crystal  space group  system  theory  result
AgP3Se6  C2  -  r2SCAN+rVV10  volume per atom 24 Å3/atom
SnN2  P-6m2  -  DFT (r2SCAN)  volume per atom 12 Å3/atom
ReTiC2  P63/mmc  -  DFT (r2SCAN)  mass density 10.78 g/cm^3; formation energy ΔEcp relative to the most competing phases 203 meV per atom; cohesive energy Ec 7.18 eV per atom; total DOS at the Fermi energy 0.60 per eV per atom
Ga3Co2  P-3m1  -  DFT (r2SCAN)  modulus of rigidity (G) 76 GPa; elastic modulus (E) 193 GPa
ordered Sr0.25Ca0.75AlSi  P-6m2  -  DFT (r2SCAN)  modulus of rigidity (G) 42 GPa; elastic modulus (E) 102 GPa
SiSe  Cmc21  -  HSE06, on the structure from r2SCAN+D4, of the electrons alone, at long wavelengths  Δn (HSE06) 0.046; refractive index from the HSE06 hybrid functional 3.527
Mg13LuCaLiSe15S  R3m  gap: own, wavelength: 850, thickness: 500  r2SCAN with independent particles and r2SCAN's gap  α(850 nm) 0.52 per μm; photovoltaic efficiency limit for an absorber thickness of 500 nm 0.0 %; IPA optical dielectric constant 6.01
Te2O5  P21  temperature: 300  Boltzmann equation in the hybrid HSE06  orientationally averaged κph at room temperature from the BTE with HSE06 force constants 5.83 W/(m K); lowest principal lattice thermal conductivity κ_lat at room temperature with the HSE06 hybrid functional 2.58 W/(m K); κ_lat anisotropy (most conductive over least conductive direction) at room temperature in HSE06 3.1; mean fractional phonon linewidth ⟨Γ/ω⟩ at room temperature from HSE06 1.5 %; coherence fraction κC/κL at room temperature (HSE06, BTE) 3.58 %
AcKTe2  R-3m  -  hybrid DFT (HSE06)  computed minimum direct band gap 2.98 eV; computed electronic band gap Eg with SOC included 2.20 eV
Ti4GeN3  P63/mmc  -  DFT (r2SCAN)  electrical resistivity at 300 K 32 micro-ohm cm
Ni2BaF6  P-31m  -  r2SCAN+U  volume per atom 15 Å3/atom
KCu6Se2  P4/mmm  -  DFT (r2SCAN)  mass density 6.33 g/cm^3; formation energy ΔEcp relative to the most competing phases 37 meV per atom; cohesive energy Ec 3.58 eV per atom; total DOS at the Fermi energy 0.20 per eV per atom
ilmenite-type MnMgO3  -  start: r²SCAN  G₀W₀@r2SCAN  r2SCAN+G0W0 band gap 3.74 eV; G0W0/r2SCAN lowest spin-allowed direct bandgap 3.86 eV; CBM exchange splitting ΔEex (G₀W₀/r²SCAN) 0.07 eV; spin splitting ΔE_VBM (G₀W₀/r²SCAN) 0.82 eV
ReVFeSr3O9  P-3m1  -  DFT (r2SCAN)  magnetic moment per atom 0.3 μ_B/atom
TaMo2  P-3m1  (01-12) surface  DFT (r2SCAN)  surface energy σ 3.2 J/m²
sillenite-type AlBi12O20  -  -  r2SCAN, intrinsic part, bands filled at 300 K  r²SCAN intrinsic SHC for a spin current polarized along its flow direction 69 ħ/e S/cm; r2SCAN SHC 79 ħ/e S/cm
Rb10O  P4/mmm  -  DFT (r2SCAN)  mass density 1.37 g/cm^3; cohesive energy Ec 1.16 eV per atom
PtMn2O6  Pbcn  -  r2SCAN+U  lowest energy among non-FM spin configurations, referenced to FM -9 meV per magnetic atom
CrLiTe2  I41/amd  -  DFT (r2SCAN)  volume per atom 24 Å3/atom
ordered W0.5Mo0.5B2  Pmmn  -  DFT (r2SCAN)  mass density 9.38 g/cm^3; formation energy ΔEcp relative to the most competing phases 52 meV per atom; cohesive energy Ec 6.75 eV per atom; total DOS at the Fermi energy 0.11 per eV per atom
CoYC  P42/mmc  -  a learned potential, Reuss's bound at 300 K, on a structure that the potential relaxed and DFT didn't  bulk modulus in the Reuss approximation at room temperature computed with a machine-learned force field 135.2 GPa
AsTe2  P-3m1  -  r2SCAN+D4  mass density 6.29 g/cm^3; formation energy ΔEcp relative to the most competing phases 106 meV per atom; total DOS at the Fermi energy 0.61 per eV per atom
GeAs2Te2  R-3m  -  r2SCAN+rVV10  mass density 6.23 g/cm^3; formation energy ΔEcp relative to the most competing phases 100 meV per atom; cohesive energy Ec 2.96 eV per atom; total DOS at the Fermi energy 0.57 per eV per atom
WCu2O4  I41/amd  -  r2SCAN+U  bulk modulus K 31 GPa